DFT results

tetragonal polymorph of HfO$_2$ (P42/nmc), clamped to the polar phase's (111) plane at +1% biaxial strain, in its own lowest orientation
functional: r2SCAN+rVV10
mean Bader charge on Hf atoms: 2.74 e
mean Bader charge on O atoms: -1.37 e